Task: estimate the DFT-r2SCAN result for a Ga atom (bonded to 4 O; 3.49 Å from the defect) at interstitial H (charge -1; as a hydroxyl; nearest metals Ga at 2.4 Å, Ga at 2.6 Å, Ga at 2.9 Å, Zn at 3.0 Å and Ga at 3.1 Å) in non-crystalline Ga-Zn oxide of metal composition Ga:Zn = 2:1 (remark: such values missed their lab check; a learned potential made the glass; metals trap two of the electrons).
Answer: quadrupole coupling C_Q of ⁷¹Ga -17.5 MHz and field-gradient asymmetry η 0.79

Task: estimate the HSE06 on r2SCAN geometries result for a Ga atom (bonded to 5 O; to 6 O without the defect; 2.10 Å from the defect) at an O vacancy (charge +2; the missing O was bonded to 4 Ga; nearest metals Ga at 2.1 Å, Ga at 2.2 Å, Ga at 2.3 Å, Ga at 2.5 Å and Ga at 3.4 Å) in amorphous Ga2O3 (remark: such values missed their lab check; a learned potential made the glass).
Answer: quadrupole coupling C_Q of ⁷¹Ga 18.5 MHz

Q: What does LAK on r2SCAN geometries give for a Ga atom (bonded to 4 O; to 5 O without the defect; 2.15 Å from the defect) at an O vacancy (charge +2; the missing O was bonded to 3 Ga; nearest metals Ga at 2.0 Å, Ga at 2.1 Å, Ga at 2.7 Å, Ga at 2.7 Å and Zn at 3.2 Å) in amorphous Ga-Zn oxide (Ga:Zn = 5:1) (remark: such values missed their lab check; a learned potential made the glass)?
A: The quadrupole coupling C_Q of ⁷¹Ga is 14.3 MHz.

Task: estimate the DFT-r2SCAN result for a Ga atom (bonded to 4 O; to 5 O without the defect; 2.13 Å from the defect) at an O vacancy (charge 0; the missing O was bonded to 3 Ga; nearest metals Ga at 1.5 Å, Ga at 2.0 Å, Ga at 2.1 Å, In at 3.5 Å and Ga at 3.7 Å) in non-crystalline In-Ga oxide of metal composition In:Ga = 1:5 (remark: such values missed their lab check; a learned potential made the glass; the sign means little, as η is near 1).
Answer: quadrupole coupling C_Q of ⁷¹Ga -19.8 MHz and field-gradient asymmetry η 0.99

Task: estimate the LAK on r2SCAN geometries result for a Ga atom (bonded to 4 O; 3.19 Å from the defect) at interstitial H (charge -1; as H on metal; nearest metals Ga at 1.6 Å, Zn at 1.7 Å, Zn at 2.7 Å, Ga at 2.7 Å and Ga at 3.2 Å) in non-crystalline Ga-Zn oxide of metal composition Ga:Zn = 1:1 (remark: such values missed their lab check; a learned potential made the glass; usually not the lowest form at this charge; includes a lasting rearrangement of the glass).
Answer: quadrupole coupling C_Q of ⁷¹Ga 14.0 MHz

Task: estimate the HSE06 on r2SCAN geometries result for a Ga atom (bonded to 5 O at 1.84 to 2.11 Å) in non-crystalline In-Ga oxide of metal composition In:Ga = 2:1 (defect-free, quenched sample 5) (remark: such values missed their lab check; a learned potential made the glass).
Answer: quadrupole coupling C_Q of ⁷¹Ga 18.6 MHz

Q: What does DFT-r2SCAN give for a Ga atom (bonded to 5 O; 3.84 Å from the defect) at interstitial H (charge -1; as H on metal; nearest metals Ga at 1.6 Å, Ga at 1.6 Å, Ga at 2.5 Å, Ga at 3.1 Å and Ga at 3.3 Å) in amorphous In-Ga-Zn oxide (In:Ga:Zn = 1:4:1) (remark: such values missed their lab check; a learned potential made the glass; usually not the lowest form at this charge; includes a lasting rearrangement of the glass)?
A: The quadrupole coupling C_Q of ⁷¹Ga is 16.9 MHz and the field-gradient asymmetry η is 0.87.

Task: estimate the LAK on r2SCAN geometries result for a Ga atom (bonded to 4 O; 2.83 Å from the defect) at interstitial H (charge +1; as a hydroxyl; nearest metals Ga at 2.5 Å, In at 2.6 Å, Ga at 2.7 Å, Ga at 2.8 Å and In at 3.2 Å) in non-crystalline In-Ga oxide of metal composition In:Ga = 1:2 (remark: such values missed their lab check; a learned potential made the glass).
Answer: quadrupole coupling C_Q of ⁷¹Ga -17.8 MHz